{"compound": "ZrAg2In", "space_group": "Fm-3m, #225", "system": "neutral In vacancy defect, relative to the pure elements, supercell of 32 atoms", "method": "DFT-PBEsol", "remark": "doubtful", "energy of formation [eV]": 1.8}
{"compound": "BaSr2Mg2In2", "space_group": "R-3m", "method": "DFT-PBEsol", "bulk modulus B0 [GPa]": 23}
{"compound": "NaCuC2(110) surface", "space_group": "P4/mmm, #123", "system": "13.1 Å thick film", "method": "HISS", "remark": "doubtful: it includes the strain energy of another functional's geometry", "surface energy γ [J m⁻²]": 0.2}
{"compound": "YScB4", "space_group": "P6/mmm", "system": "neutral C interstitial, 24-atom cell, from the pure elements", "method": "DFT-PBEsol", "energy of formation [eV]": 2.4}
{"compound": "ordered In0.2Ga0.2Al0.6Sb", "space_group": "Imm2, #44", "system": "neutral Sb self-interstitial, 50 atoms/cell", "method": "hybrid DFT (HSE06)", "calculated largest eigenvalue gap in the neighborhood of the Fermi level [eV]": 0.381, "calculated HOMO-LUMO energy gap ΔEHL [eV]": 0.000}
{"compound": "V3W3Cr2", "space_group": "Immm", "system": "(010) surface, 4.3 Å film", "method": "DFT-PBEsol", "electron work function [eV]": 4.7}
{"compound": "PbSn2S2Se", "space_group": "P21", "system": "neutral Sn vacancy, 24-atom cell, from the pure elements", "method": "SevenNet-l3i5 (machine-learned potential)", "remark": "doubtful: the cell, or its vacuum, may be too small for this result", "energy of formation [eV]": 0.8}
{"compound": "Cu8Al", "space_group": "I4/mmm, #139", "method": "r²SCAN+D3(BJ)-ATM", "density of electronic states g(E) within roughly 0.2 eV on either side of the Fermi level [states/eV per atom]": 0.311}
{"compound": "MgNiSi", "space_group": "P4/nmm, #129", "system": "neutral Mg self-interstitial, 48 atoms/cell", "method": "DFT-PBEsol", "remark": "doubtful: a label or description may not fit the structure that was computed", "density of electronic states g(E) within roughly 0.4 eV on either side of the Fermi level [states/eV per atom]": 0.483}
{"compound": "MoRu2Ni2", "space_group": "Fmm2, #42", "method": "DFT (r2SCAN)", "atomic volume [Å^3/atom]": 13}
{"compound": "CaPtAl", "system": "slab cut parallel to the (100) plane, thickness ≈ 7 Å, Ga substituted for the outermost Al", "method": "hybrid DFT (HSE06)", "density of electronic states g(E) within roughly 0.2 eV on either side of the Fermi level [states/eV per atom]": 0.326}
{"compound": "YPd3Au4(100) surface", "space_group": "I4/mmm, #139", "system": "10.2 Å thick film", "method": "hybrid DFT (HSE06)", "remark": "doubtful: it includes the strain energy of another functional's geometry", "surface energy γ [J m⁻²]": 1.1}
{"compound": "CoAl12", "space_group": "Im-3", "method": "DFT-PBEsol", "remark": "without LO-TO splitting", "highest-frequency Γ mode without LO–TO splitting [cm⁻¹]": 354}
{"compound": "In3GeO6", "space_group": "Cmc2_1, #36", "system": "In-site Al (5-fold site), 1/12 substitution", "method": "DFT (r2SCAN)", "a-axis lattice constant [angstrom]": 8.704, "lattice constant b [angstrom]": 10.52, "length of lattice vector c [angstrom]": 5.546, "mean distance between the dopant and its 5 nearest neighbours [angstrom]": 1.928, "atomic volume change ΔΩ/Ω0 [%]": -1.977}
{"compound": "tetragonal zircon BiVO4", "space_group": "I4_1/amd, #141", "system": "Bi-site As, 1/6 substitution", "method": "DFT (r2SCAN)", "ΔE_sub [eV]": 1.5}
{"compound": "W4Mo3", "space_group": "R3m", "system": "(11-20) surface, 8.9 Å film", "method": "DFT-PBEsol", "electron work function [eV]": 4.8}